MgCd3Zn2O6 (space group R3, #146), Ag substitutional on Cd (AgCd), 1 of 12 replaced
functional: BEEF-vdW
total spin moment ms of the cell: 1 Bohr magnetons
maximum site-projected spin moment: 0.304 Bohr magnetons

ScRhCuSi2 (space group I-4m2), neutral Cu-on-Rh antisite, 25-atom cell
functional: HSE03
density of states within about 0.4 eV of the Fermi energy: 0.417 states/eV per atom

PdAu2Cu2Zn2 (space group C2/m), Hg substituting for Zn, 1 in 8
functional: GGA-PBEsol
density of states within about 0.4 eV of the Fermi energy: 0.309 states/eV per atom

GeSi5 (space group Pmn21), (100) surface, 7.7 Å film, hydrogen-capped
functional: HSEsol
electron affinity χ: 3.2 eV

Nb2IrCo3 (space group R-3m, #166)
functional: r²SCAN
density of states within about 0.4 eV of the Fermi energy: 1.397 states/eV per atom

ordered In0.25Al0.75N (space group Pm, #6), C substitutional on N (CN) (site 4 of 4), 6.25% C doping
functional: LDA
total spin moment ms of the cell: 1 Bohr magnetons
maximum site-projected spin moment: 0.518 Bohr magnetons

MgHf2C (space group P63/mmc, #194)
functional: optB88-vdW
density of states within about 0.4 eV of the Fermi energy: 0.656 states/eV per atom

LaPtBN (space group P4/nmm, #129), (100) face, 9.5-Å-thick slab
functional: rMS-RPBEl
remark: doubtful: it includes the strain energy of another functional's geometry
surface formation energy: 1.6 J m-2

Ba2ZnNAs (space group P21/m), (010) surface, 6.2 Å film
functional: HISS
computed electronic band gap: 0.9 eV

ScMoB2 (space group Amm2), neutral B vacancy (8-fold site), 28-atom cell, from the pure elements
functional: GGA-PBEsol
defect formation energy: 2.7 eV

HNiOCl (space group P63mc, #186), (11-20) face, 5.0-Å-thick slab
functional: HISS
computed electronic band gap: 4.8 eV

Rh5Pd (space group P4/mmm), (101) surface, 10.4 Å film
functional: GGA-PBEsol
density of states within about 0.2 eV of the Fermi energy: 1.545 states/eV per atom